Calculations on a surface Hf atom (bonded to 5 O and F, and to C of the adsorbate; 3.4 Å below the adsorbate-free surface's top heavy atom) beside intact adsorbed Ru(EtCp)2 on F-terminated amorphous HfO2 (6.7 F nm⁻²) (surface coverage 0.84 nm⁻²) with r²SCAN ΔSCF on r²SCAN+rVV10 geometries (remark: its lab check passed, but had no case like this; one small patch, and a learned potential made the glass; the surface is metastable, as it has a lower form; less sure for a transition metal in a compound) yield a Hf 4f7/2 XPS shift due to initial-state effects, measured from the substrate's own peak of 0.61 eV.